RuSi [Pm-3m], La migration by the vacancy mechanism, on Si's site, paired with a vacancy of Si, rich limits set by the pure elements or spontaneous vacancies, ignoring other compounds; PBEsol on r2SCAN geometries (remark: the same calculation in r2SCAN missed its lab check; diffusion in real samples may be far faster); activation energy of diffusion with equilibrium vacancies, Ru-rich: 1.58 eV; activation energy of diffusion with equilibrium vacancies, Si-rich: 2.50 eV
Au [Fm-3m], Au migration by the vacancy mechanism, self-diffusion; RPBE on r2SCAN geometries; activation energy of diffusion with equilibrium vacancies: 0.77 eV
IrO2 [P42/mnm, no. 136], scandium diffusing by the vacancy mechanism, at an Ir lattice site with a paired Ir vacancy, rich limits bounded by the pure elements or by spontaneously forming vacancies, no competing compounds included; r2SCAN (remark: this method missed its lab check; diffusion in real samples may be far faster); activation energy of diffusion with equilibrium vacancies, Ir-rich: 8.69 eV; activation energy of diffusion with equilibrium vacancies, O-rich: 5.83 eV
Ru2Al3 [I4/mmm, no. 139], nickel diffusing by the vacancy mechanism, at a Ru lattice site with a paired Ru vacancy, rich limits bounded by the pure elements or by spontaneously forming vacancies, no competing compounds included; RPBE on r2SCAN geometries (remark: the same calculation in r2SCAN missed its lab check; an upper bound; diffusion in real samples may be far faster); activation energy of diffusion with equilibrium vacancies, Ru-rich: 5.16 eV; activation energy of diffusion with equilibrium vacancies, Al-rich: 3.48 eV
RhSi [Pnma, no. 62], vanadium diffusing by the vacancy mechanism, Rh-substitutional, in a pair with V_Rh, axes chosen so that c > a > b, rich limits at Δμi = 0 or zero vacancy formation energy, whichever is reached first, without other compounds; PBEsol on r2SCAN geometries (remark: the same calculation in r2SCAN missed its lab check; an upper bound; diffusion in real samples may be far faster); activation energy of diffusion with equilibrium vacancies, Rh-rich: 5.62 eV; activation energy of diffusion with equilibrium vacancies, Si-rich: 3.85 eV
Hf [P63/mmc], Cr migration by the vacancy mechanism, on Hf's site, paired with a vacancy of Hf; RPBE on r2SCAN geometries (remark: the same calculation in r2SCAN missed its lab check on differences between solutes); activation energy of diffusion with equilibrium vacancies: 3.01 eV; Ea for diffusion at constant cv: 0.77 eV
OsAl [Pm-3m, no. 221], zirconium diffusing by the vacancy mechanism, at an Al lattice site with a paired Al vacancy, rich limits bounded by the pure elements or by spontaneously forming vacancies, no competing compounds included; r2SCAN (remark: this method missed its lab check; an upper bound; diffusion in real samples may be far faster); activation energy of diffusion with equilibrium vacancies, Os-rich: 6.16 eV; activation energy of diffusion with equilibrium vacancies, Al-rich: 7.04 eV
Ti2CN [I41/amd, no. 141], iron diffusing by the vacancy mechanism, ordered alloy, substitutional on the Ti site, paired with a Ti vacancy; RPBE on r2SCAN geometries (remark: the same calculation in r2SCAN missed its lab check; diffusion in real samples may be far faster); diffusion activation energy at the equilibrium vacancy concentration, bulk Ti reference: 8.43 eV
RuAl [Pm-3m, no. 221], rhodium diffusing by the vacancy mechanism, at a Ru lattice site with a paired Ru vacancy, rich limits bounded by the pure elements or by spontaneously forming vacancies, no competing compounds included; PBEsol on r2SCAN geometries (remark: the same calculation in r2SCAN missed its lab check; diffusion in real samples may be far faster); activation energy of diffusion with equilibrium vacancies, Ru-rich: 4.08 eV; activation energy of diffusion with equilibrium vacancies, Al-rich: 2.83 eV
TiAl3 [I4/mmm, no. 139], ruthenium diffusing by the vacancy mechanism, initial Ru substitution on the Al sublattice with an Al vacancy, most stable pair places Ru on a Ti site, chemical-potential bounds set by the pure elements or zero vacancy formation energy, no other compounds considered; PBEsol on r2SCAN geometries (remark: the same calculation in r2SCAN missed its lab check; an upper bound; diffusion in real samples may be far faster); activation energy of diffusion with equilibrium vacancies, Ti-rich: 2.71 eV; activation energy of diffusion with equilibrium vacancies, Al-rich: 3.25 eV
NiAl [Pm-3m, no. 221], iridium diffusing by the vacancy mechanism, at a Ni lattice site with a paired Ni vacancy, rich limits bounded by the pure elements or by spontaneously forming vacancies, no competing compounds included; PBEsol on r2SCAN geometries (remark: the same calculation in r2SCAN missed its lab check; diffusion in real samples may be far faster); activation energy of diffusion with equilibrium vacancies, Ni-rich: 4.42 eV; activation energy of diffusion with equilibrium vacancies, Al-rich: 3.30 eV
NiSi2 [Fm-3m], Pt migration by the vacancy mechanism, on Si's site, paired with a vacancy of Si, rich limits set by the pure elements or spontaneous vacancies, ignoring other compounds; r2SCAN (remark: this method missed its lab check; a lower, disordered structure isn't counted; may not be converged with the cell's size; an upper bound; diffusion in real samples may be far faster); activation energy of diffusion with equilibrium vacancies, Ni-rich: 2.16 eV; activation energy of diffusion with equilibrium vacancies, Si-rich: 2.32 eV
NbC [Fm-3m, no. 225], sodium diffusing by the vacancy mechanism, at a Nb lattice site with a paired Nb vacancy, rich limits bounded by the pure elements or by spontaneously forming vacancies, no competing compounds included; r2SCAN (remark: this method missed its lab check; an upper bound; diffusion in real samples may be far faster); activation energy of diffusion with equilibrium vacancies, Nb-rich: 7.81 eV; activation energy of diffusion with equilibrium vacancies, C-rich: 7.75 eV
MoN [Pnma], Sc migration by the vacancy mechanism, on Mo's site, paired with a vacancy of Mo, axes b < c < a, rich limits set by the pure elements or spontaneous vacancies, ignoring other compounds; PBEsol on r2SCAN geometries (remark: the same calculation in r2SCAN missed its lab check; the perfect host can distort, which makes this less sure; a structure wasn't relaxed in its final electronic state; diffusion in real samples may be far faster); activation energy of diffusion with equilibrium vacancies, Mo-rich: 3.92 eV; activation energy of diffusion with equilibrium vacancies, N-rich: 2.85 eV
TiSi2 [Fddd], Be migration by the vacancy mechanism, on Si's site, paired with a vacancy of Si, axes a < b < c, rich limits set by the pure elements or spontaneous vacancies, ignoring other compounds; optB86b-vdW on r2SCAN geometries (remark: the same calculation in r2SCAN missed its lab check; diffusion in real samples may be far faster); activation energy of diffusion with equilibrium vacancies, Ti-rich: 2.36 eV; activation energy of diffusion with equilibrium vacancies, Si-rich: 3.19 eV
Os [P63/mmc], Ga migration by the vacancy mechanism, on Os's site, paired with a vacancy of Os; r2SCAN (remark: this method missed its lab check on differences between solutes); activation energy of diffusion with equilibrium vacancies: 5.79 eV; Ea for diffusion at constant cv: 2.52 eV